First-principles data

At the r²SCAN level, cubic Ga4Sb3P in No. 215 shows a formation energy per atom of -0.25 eV/atom.